Calculated properties

a Si dangling bond (backed by two Si and one O) with added Br near the interface of HfO2/SiO2 on Si(001) (0.5 Å into the Si from interface 4, the lower (001) face of Si against SiO2) was studied in HSE06 (remark: one site in one model; the site was built around H, so may be tight; a lower structure may be missing; its depth differs with its charge; not checked against measurements), where its binding energy (positive if bound) relative to a free Br atom (charge 0 before and after) equals 3.66 eV, its binding energy (positive if bound) relative to a free Br atom (Fermi level at the VBM of Si) equals 3.42 eV, its binding energy (positive if bound) relative to a free Br atom (Fermi level at mid-gap of Si) equals 3.66 eV and its binding energy (positive if bound) relative to a free Br atom (Fermi level at the CBM of Si) equals 3.63 eV.